Computed values

crystal  symmetry  case  method  remark  result  observed
V2O5  No. 62  Li interstitial defect (Li_{i}), μ_i fixed by the host's decomposition phases  r²SCAN+rVV10 with HSE06 band edges  further charges may be stable  defect formation energy at mid-gap -0.65 eV  -
breyite (CaSiO3)  P-1  -  r2SCAN meta-GGA  -  theoretical lowest direct bandgap 5.55 eV  -
CrTeS  No. 156  -  r²SCAN+rVV10  -  monolayer thickness excluding van der Waals radii 3.14 Å; monolayer strain on release from the crystal -0.8 %; interlayer distance in the bulk crystal 6.32 Å; nearest atom-pair distance across the interlayer gap 3.80 Å  -
Li8TaNb7O24  R3  Mn on Li's site, site 3a at 0 0 0.5  r²SCAN with HSE06 band edges  further charges may be stable  zero-phonon line (ZPL) for hole capture at q = +2 2.80 eV; relaxation energy for hole capture in charge state +2 1.25 eV; mean phonon energy of the q → q + 1 hole-capture transition with q = +2 59 meV; lower limit of the Huang-Rhys parameter for hole capture at q = +2 21.0; classical barrier for nonradiative hole capture in charge state +2 0.48 eV; emission maximum assuming radiative hole capture by a center of charge +2 1.55 eV  -
Mg4IrPdSi2  P-6m2  (10-11) surface, ending in MgSi over Pd and, on the other side, ending in Mg over Mg, MgSi and Ir  r2SCAN meta-GGA  -  mean specific surface energy 1.31 J/m²; isotropic part of the mean tensile surface stress 1.5 N/m  -
chalcopyrite CuGaSe2  -  F substitutional on Se (F_{Se}), at the defect's most favorable μ limit  r²SCAN with HSE06 band edges  -  formation energy E_f of the defect with charge +1 for a Fermi level at the top of the valence band 0.95 eV; formation energy E_f of the defect with charge 0 for a Fermi level at the top of the valence band 2.18 eV; formation energy E_f of the defect with charge -1 for a Fermi level at the top of the valence band 3.07 eV; formation energy E_f of the defect with charge -2 for a Fermi level at the top of the valence band 4.97 eV; formation energy E_f of the defect with charge -3 for a Fermi level at the top of the valence band 6.71 eV  -
La10S19  No. 86  (101)-oriented surface, outermost layer S (out of LaS), subsurface a half layer of S, La (out of LaS) and LaS, from the bulk band edges  r2SCAN meta-GGA  -  ionization energy 4.92 eV  -
Gd2S3-type Y2O3  No. 62  (102)-oriented surface, outermost layer Y, subsurface O, O, Y and 2 O, from the bulk band edges  r2SCAN meta-GGA  -  electron affinity 1.47 eV  Y2O3 (Ia-3): electron affinity 1.84 eV
MgBeSn2As4  No. 82  As vacancy (V_{As})  r²SCAN+rVV10 with HSE06 band edges  -  (0/+) charge transition level above the VBM 0.15 eV; (0/+) charge transition level below the CBM 1.12 eV; (-/0) charge transition level above the VBM 0.49 eV; (-/0) charge transition level below the CBM 0.78 eV  -
Nb12WO33  No. 5  (10-1)-oriented surface, outermost layer O, subsurface a half layer of Nb, a half layer of O, O (out of 3 O), a half layer of Nb, 2 O (out of 3 O), a half layer of O, a half layer of Nb and O, from the bulk band edges  HSE06 hybrid DFT  -  ionization energy 7.36 eV  -
příbramite (CuSbSe2)  No. 62  Sb vacancy (V_{Sb}), at the defect's most favorable μ limit  r²SCAN+rVV10 with HSE06 band edges  further charges may be stable  formation energy E_f of the defect with charge +1 for a Fermi level at the top of the valence band 1.51 eV; formation energy E_f of the defect with charge -3 for a Fermi level at the top of the valence band 2.44 eV  -
Ge2ON2  No. 36  (100)-oriented surface, outermost layer a half layer of O, subsurface Ge  r2SCAN meta-GGA  -  height of occupied surface states above the valence-band maximum (VBM) 1.72 eV; energy of the lowest unoccupied surface state below the CBM 0.28 eV; direction-averaged surface stress (tensile positive) -1.4 N/m  -